Calculated properties

crystal, space group, case, functional, calculated band gap [eV]
N2O, No. 62, 6 GPa, DD-RSH-CAM, 10.1